DFT results

compound; space group; case; functional; refractive index at 589 nm with excitons
ordered Sr0.5Ca0.5O; P4/mmm; (1,1) superlattice; HSE06+BSE; 2.082